Crystal & Symmetry & System & Theory & Remark & Result \\
\hline
shorted MFM stack of RuAl(110)/o-Hf0.5Zr0.5O2(001) (Pca21)/RuAl(110) & - & 8 cation planes thick, ordered alloy, CsCl-type RuAl strained to fit the film, abrupt single-domain model, polarization counted from cubic fluorite, with 1/2 H added for each outermost cation at its top interface, polarized away from the top interface, at the interface that the polarization points away from & r2SCAN+rVV10 & not checked against measurements & areal density of contacts between hafnium in the film and aluminum in the electrode 5.0 per nm²; d_min(Hf_film–Al_electrode) 3.18 Å; mean interfacial bond length between film Hf and electrode Al 3.31 Å \\
pristine InP(110) & - & O atom (bonded to C, and to In of the surface; accepting an H bond from O) of intact adsorbed hexafluoroacetylacetone (enol), at a coverage of 0.68/nm² & r2SCAN+rVV10 & - & O–C bond length 1.31 Å; interatomic distance of the O-In bond (adsorbate to substrate) 2.15 Å; H···acceptor distance of the hydrogen bond accepted from O 1.65 Å; z − z(top heavy atom of the adsorbate-free surface) 1.3 Å \\
single F adatom on clean TaC(100) & - & - & r2SCAN+rVV10 & - & d_min(adatom–Ta) at the saddle point of the lowest-energy hopping path 2.32 Å; height h at the TS of the most favorable hop, above the top atom of the clean surface 1.67 Å; q_Bader at the saddle point of the easiest hop -0.77 e; absolute value of the Hirshfeld-projected spin moment on the adatom, easiest-hop TS 0.00 μB \\
amorphous SiO2 terminated by -OSi(CH₃)₃ at 2.1 nm⁻² and -OH at 2.1 nm⁻² & - & etch step (*O)3Si(OH) + HF(g) + NH3(g) → (*O)3SiF + H2O(g) + NH3(g) (HF replacing OH, with NH3 as the proton's relay), initial coordination shell of the reacting Si: 4 O at 1.60, 1.61, 1.62 and 1.65 Å, scissile bond 1.62 Å, supercell area 1.45 nm² & transition-state theory on HSE06-D3(BJ)//r2SCAN+rVV10 with a CCSD(T) cluster correction & r2SCAN+rVV10 missed its lab check on barriers; a proton is already shared or passed in the adsorbed state; one patch of a glass that a learned potential made; one site of one small amorphous model; the products lie above the transition state & log10 of the forward rate constant (s⁻¹) at 25 °C, starting from the adsorbed reactant -3.8; log10 of the forward rate constant (s⁻¹) at 250 °C, starting from the adsorbed reactant 3.3; log10 of the forward rate constant (s⁻¹) at 600 °C, starting from the adsorbed reactant 7.1 \\
reaction Rh(MeCp)(chd)(g) + 3 N2H4(g) → Rh(s) + C6H6(g) + 6 HCN(g) + 15/2 H2(g) & - & chd: 1,3-cyclohexadiene & ωB97M(2) with measured sublimation enthalpies & the same calculation in ωB97M-V missed its lab check & 298 K reaction enthalpy 4.52 eV \\
aqueous cleavage of the Si-B bond of SiF3-BH3⁻ (a cluster model of boron-doped silicon) by HF & - & 3 extra explicit H2O, [etchant] = 1 M, associative pathway & DLPNO-CCSD(T)/CBS//B3LYP-D4 plus ωB97M-V/SMD solvation & this method missed its lab check; the change with temperature is unreliable & log₁₀(k_TST/s⁻¹) per bond (80 °C, [etchant] = 1 M) -6.7 \\
zinc-blende GaAs & F-43m & As on Ga's site next to Sn on Ga's site, charge +1, atom: Ga with 4 As at 2.44 to 2.47 Å, 4.0 Å from the defect & r2SCAN ΔSCF & such values missed their lab check, which had only other elements; one k-point can split like atoms by about 0.3 eV & Ga 2p binding energy shift with respect to the pristine bulk 0.31 eV; initial-state component of the gallium 2p XPS chemical shift, referenced to the defect-free host 0.34 eV; final-state relaxation contribution to the Ga 2p BE shift from the perfect-lattice value -0.03 eV \\
H-Ge(100) surface (2×1, 1 H on each dimer atom) & - & etch step (*Ge)2(*GeH)Ge• + CH3Cl(g) → (*Ge)2(*GeH)GeCl + CH3(g) (the dangling bond taking Cl from CH3Cl), lateral cell size: 1.28 nm² & transition-state theory on HSE06-D3(BJ)//r2SCAN+rVV10 with a ωB97M-V cluster correction & r2SCAN+rVV10 missed its lab check on barriers; semilocal DFT tends to lower or remove radicals' barriers & log10(r/s⁻¹) for barrier crossing per vacant site from the gas at 1 Torr and 25 °C -6.1; log10(r/s⁻¹) for barrier crossing per vacant site from the gas at 1 Torr and 250 °C -1.9; log10(r/s⁻¹) for barrier crossing per vacant site from the gas at 1 Torr and 600 °C 0.6; log10 of the forward rate constant (s⁻¹) at 25 °C, starting from the adsorbed reactant -0.8; log10 of the forward rate constant (s⁻¹) at 250 °C, starting from the adsorbed reactant 5.0; log10 of the forward rate constant (s⁻¹) at 600 °C, starting from the adsorbed reactant 8.2 \\